Simulation summary

MgHg₂S₃ (#9) was studied in r²SCAN, where its mean electron effective mass equals 0.14 electron masses.
Within WC, La₂AlLuO₆ (#6) (under uniaxial strain of +2% in the [001] direction) is found to have a mean electron effective mass of 0.54 electron masses.